First-principles data

Crystal & Symmetry & Method & in-plane strain for the best simple symmetry-conserving match to (111)-oriented GaAs [%] \\
\hline
CeNiP & P6$_3$/mmc & r²SCAN & 1.6 \\